PBEsol run on Y2Co2CIn2 [C2/m], 5 GPa finished: density of states N(E) averaged over approximately EF ± 0.2 eV = 0.654 states/eV per atom
rSCAN run on Ba2IrO4 [I4/mmm], biaxially strained by -2% in the (001) plane finished: density of states N(E) averaged over approximately EF ± 0.2 eV = 0.481 states/eV per atom